compound, space group, case, functional, result
Sr2AgAl, Fm-3m, using the Sr2AgZn cell parameters, PBEsol+SOC, density of states within about 0.2 eV of the Fermi energy 0.794 states/eV per atom; mean Fermi speed 4.227 10⁵ m/s
NbCoMo4, Cmm2, using the NbWMo4 cell parameters, r2SCAN, density of states within about 0.2 eV of the Fermi energy 0.703 states/eV per atom; spin polarization P close to the Fermi level -11.07 %; max. atomic spin moment m_s 2.037 μB
YNi2In, R-3m, -, WC, density of states within about 0.2 eV of the Fermi energy 0.632 states/eV per atom; mean Fermi speed 4.825 10⁵ m/s
Ti2AuC, R-3m, -, r2SCAN+SOC, density of states within about 0.2 eV of the Fermi energy 0.742 states/eV per atom; mean Fermi speed 2.629 10⁵ m/s
Pb2SiC, P3m1, -, HSE06, density of states within about 0.2 eV of the Fermi energy 0.333 states/eV per atom
BaRhSnGe2, I4mm, using the BaNiSnGe2 cell parameters, AM05, density of states within about 0.2 eV of the Fermi energy 0.336 states/eV per atom
Ag2CdPbS2Se2, Fmm2, -, PBEsol+D3, density of states within about 0.2 eV of the Fermi energy 0.169 states/eV per atom
Ti5NbRh2, P-4m2, -, r2SCAN, density of states within about 0.2 eV of the Fermi energy 1.215 states/eV per atom